Simulation summary

## lutetium bismuth aluminum nitride Lu3Bi3Al2N in Fmm2, no. 42
DFT (PBEsol) results
formation enthalpy: -0.37 eV per atom

## six-layer hexagonal barium ruthenium trioxide
r2SCAN meta-GGA results
formation enthalpy: -2.05 eV per atom

## intermetallic YMn2Ga2 in I4/mmm, no. 139
SCAN+rVV10 results
remark: not the ground state; doubtful
formation enthalpy: -0.43 eV per atom

## Ba3AsClBr2 in P4/mmm, no. 123
DFT (PBEsol) results
formation enthalpy: -1.99 eV per atom

## lead tin cadmium telluride Pb3Sn2CdTe6 in C2/m, no. 12
BEEF-vdW results
remark: doubtful: it includes the strain energy of another functional's geometry
formation enthalpy: -0.34 eV per atom

## niobium cadmium gallium carbide Nb4CdGaC2 in P-6m2, no. 187
r2SCAN meta-GGA results
formation enthalpy: -0.54 eV per atom

## LiH3N3C3O3Cl in R3m, no. 160
DFT-LDA results
formation enthalpy: -1.08 eV per atom

## ruthenium boride Ru2B3 in P6_3/mmc, no. 194
PET-OMat-S (machine-learned potential) results
formation enthalpy: -0.30 eV per atom

## ruthenium palladium silicide RuPd2Si4 in R-3m, no. 166
DFT-LDA results
formation enthalpy: -0.37 eV per atom

## BaTiS3 (barium titanium trisulfide) in P4mm, no. 99
WC results
remark: doubtful: it includes the strain energy of another functional's geometry
formation enthalpy: -1.73 eV per atom

## ordered TiPdGe0.5Si0.5 in Pmc2_1, no. 26
DFT (PBEsol) results
formation enthalpy: -0.86 eV per atom

## C10H10F6ClN2P in C2/m, no. 12
DFT-LDA results
remark: doubtful: it includes the strain energy of another functional's geometry
formation enthalpy: -0.77 eV per atom

## Zr2BiSb3 in Fmm2
DFT (PBEsol) results
formation enthalpy: -0.54 eV per atom

## magnesium yttrium gold silicide Mg3Y3AuSi2 in P-62m, no. 189
DFT-LDA results
formation enthalpy: -0.76 eV per atom

## In3Ga4P6As in R3m, no. 160
DFT (PBEsol) results
formation enthalpy: -0.27 eV per atom

## silver silicide Ag7Si2 in P-3m1, no. 164
WC results
remark: doubtful: it includes the strain energy of another functional's geometry
formation enthalpy: 0.14 eV per atom

## AgCd2GaS2Se2 in Cm
SevenNet-0+D3(BJ) (machine-learned potential) results
formation enthalpy: -0.50 eV per atom

## ordered Mo0.5W0.5O3 in P4mm, no. 99
AM05 results
remark: doubtful: it includes the strain energy of another functional's geometry
formation enthalpy: -2.00 eV per atom

## iron niobium oxide FeNbO3 in R-3, no. 148
r2SCAN meta-GGA results
formation enthalpy: -2.18 eV per atom

## SnPtTe4 in C2/m
PET-MAD-S 1.6 (machine-learned potential) results
remark: doubtful: it includes the strain energy of another functional's geometry
formation enthalpy: -0.28 eV per atom

## Pd6SiSb in P4/mmm, no. 123
MACE-MPA-0 (machine-learned potential) results
formation enthalpy: -0.39 eV per atom

## C26H10N4Te4 in P-1, no. 2
HSE06+D3(BJ) results
remark: doubtful: it includes the strain energy of another functional's geometry
formation enthalpy: 0.31 eV per atom

## ordered V3Te0.5Se0.5 in P-3, no. 147
DFT (PBEsol) results
formation enthalpy: -0.27 eV per atom

## lutetium indium copper telluride LuInCu2Te4 in P2/m, no. 10
DFT (PBEsol) results
formation enthalpy: -0.42 eV per atom

## Y2NiZn in P21/m
r2SCAN meta-GGA results
formation enthalpy: -0.38 eV per atom

## C22H15Br2O6P in P1, no. 1
r2SCAN+D3(BJ) results
formation enthalpy: -0.31 eV per atom

## GdSb2O4Cl in P4/mmm, no. 123
HSE06 hybrid DFT results
remark: doubtful: it includes the strain energy of another functional's geometry
formation enthalpy: -2.04 eV per atom

## ordered ZnSnSe1.5Te0.5 in P4mm, no. 99
r2SCAN meta-GGA results
formation enthalpy: -0.36 eV per atom

## BaGa2SnO6 in P4/mmm
DFT-LDA results
remark: doubtful: it includes the strain energy of another functional's geometry
formation enthalpy: -1.89 eV per atom

## intermetallic Sc4NiAu2Ga in R-3m, no. 166
HSE06 hybrid DFT results
formation enthalpy: -0.71 eV per atom

## platinum palladium telluride Pt3PdTe8 in R-3m, no. 166
r2SCAN+D3(BJ) results
formation enthalpy: -0.38 eV per atom

## CoPtAl2 in R3
BEEF-vdW results
remark: doubtful: it includes the strain energy of another functional's geometry
formation enthalpy: -0.69 eV per atom